DFT results

When the (100) SnPb2Se2Te surface [Immm] (4.3 Å thick film) is calculated with WC, the calculated Eg (direct) is 0.689 eV.
We ran AM05 on the (11-20) Li3LaCSe surface [P3m1] (4.0 Å thick film) and found that its calculated Eg (direct) is 0.959 eV.